DFT results

Compound & Symmetry & Method & Volume [Å³/atom] \\
\hline
C2N2H5Cl & Cmc21 & HSE06+D3 & 11.2 \\
TaSn2S3Te2Se & Cm & r2SCAN+D3(BJ) & 26.5 \\
Sr6SeTe5 & C2/m & PET-MAD-S 1.6+D3(BJ) (machine-learned potential) & 35.6 \\
GeSiO4 & Cc & MACE-MPA-0+D3(BJ) (machine-learned potential) & 14.8 \\
Cs2Rb2Na4Se3S & I4mm & r²SCAN & 31.6 \\
intermetallic Ta12Os3Ru & I4/mmm & GGA-PBEsol & 16.6 \\
Nb12AlSi5C6 & P-62m & MACE-MPA-0 (machine-learned potential) & 14.1 \\
silver nickel sulfide AgNiS2 & P63/mmc & MACE-MPA-0 (machine-learned potential) & 17.9 \\